hafnium zirconium oxide (HfZrO4) (No. 7), C(O)-Ta(Hf) pair, polar orthorhombic phase, alternating Hf and Zr (001) planes, -3 charge state, 4-fold coordinated O site, C1 symmetry; PBEsol at r2SCAN's lattice; length of the defect's C-Ta bond 1.983 Å